{"compound": "orthorhombic Fe4Ge4Tm3(011)", "space_group": "Immm, no. 71", "system": "outermost layer Tm, subsurface Fe", "method": "DFT-r2SCAN", "vertical relaxation of surface thulium (negative towards the centre of the slab) [Å]": -0.01}
{"compound": "Be(H2PO2)2", "space_group": "P41212", "system": "(001) surface, ending in H over P", "method": "r2SCAN+rVV10", "vertical relaxation of surface hydrogen (negative towards the centre of the slab) [Å]": -0.02}
{"compound": "cubic Al2OZr3(110)", "space_group": "P4132, no. 213", "system": "outermost layer a half-occupied layer of Zr2O2, subsurface Zr", "method": "DFT-r2SCAN", "vertical relaxation of surface oxygen (negative towards the centre of the slab) [Å]": -0.24, "vertical relaxation of surface zirconium (negative towards the centre of the slab) [Å]": -0.22}
{"compound": "tetragonal La3N11Si6(100)", "space_group": "P4bm, no. 100", "system": "outermost layer N, subsurface Si", "method": "DFT-r2SCAN", "vertical relaxation of surface nitrogen (negative towards the centre of the slab) [Å]": 0.10}
{"compound": "Pt3Pb2Se2", "space_group": "Cmcm", "system": "(010) surface, ending in PtSe2 over Pb", "method": "DFT-r2SCAN", "vertical relaxation of surface selenium (negative towards the centre of the slab) [Å]": 0.03, "vertical relaxation of surface platinum (negative towards the centre of the slab) [Å]": -0.45}
{"compound": "cubic F3Ge(100)", "space_group": "Fm-3m, no. 225", "system": "outermost layer F, subsurface Ge2F4", "method": "DFT-r2SCAN", "vertical relaxation of surface fluorine (negative towards the centre of the slab) [Å]": -0.27}
{"compound": "orthorhombic copper germanium telluride (Cu2GeTe3)", "space_group": "Imm2, no. 44", "system": "(010) surface, outermost layer CuTe, subsurface GeTe", "method": "r2SCAN+rVV10", "vertical relaxation of surface copper (negative towards the centre of the slab) [Å]": -0.51, "vertical relaxation of surface tellurium (negative towards the centre of the slab) [Å]": 0.09}
{"compound": "orthorhombic dinickel germanide(001)", "system": "outermost layer Ni, subsurface Ge", "method": "DFT-r2SCAN", "vertical relaxation of surface nickel (negative towards the centre of the slab) [Å]": -0.19}
{"compound": "Th2Pd2In", "space_group": "P4/mbm", "system": "(100) surface, ending in half a plane of In over Pd", "method": "DFT-r2SCAN", "vertical relaxation of surface indium (negative towards the centre of the slab) [Å]": -0.21}
{"compound": "hexagonal Gd2Ge3Zn6(10-10)", "space_group": "P-62m, no. 189", "system": "outermost layer Ge, subsurface Gd", "method": "DFT-r2SCAN", "vertical relaxation of surface germanium (negative towards the centre of the slab) [Å]": 0.04}
{"compound": "ZrNbC2", "space_group": "R-3m", "system": "(0001) surface, ending in half a plane of Zr over C", "method": "DFT-r2SCAN", "vertical relaxation of surface zirconium (negative towards the centre of the slab) [Å]": -0.25}
{"compound": "orthorhombic Au2Sr(011)", "space_group": "Imma, no. 74", "system": "outermost layer Au, subsurface SrAu", "method": "DFT-r2SCAN", "vertical relaxation of surface gold (negative towards the centre of the slab) [Å]": -0.27}
{"compound": "orthorhombic Ga2PdTb(110)", "space_group": "Cmcm, no. 63", "system": "outermost layer 2 Ga, subsurface Pd", "method": "DFT-r2SCAN", "vertical relaxation of surface gallium (negative towards the centre of the slab) [Å]": -0.17}
{"compound": "monoclinic silver metaborate (AgBO2)", "space_group": "Cc, no. 9", "system": "(010) surface, outermost layer Ag, subsurface O", "method": "DFT-r2SCAN", "vertical relaxation of surface silver (negative towards the centre of the slab) [Å]": -1.19}
{"compound": "orthorhombic AuPb4Rb3(100)", "space_group": "Pmmn, no. 59", "system": "outermost layer Pb, subsurface Rb3AuPb2", "method": "DFT-r2SCAN", "vertical relaxation of surface lead (negative towards the centre of the slab) [Å]": -0.09}
{"compound": "triclinic BGd3O3S3(011)", "space_group": "P-1, no. 2", "system": "outermost layer S, subsurface O", "method": "DFT-r2SCAN", "vertical relaxation of surface sulfur (negative towards the centre of the slab) [Å]": -0.07}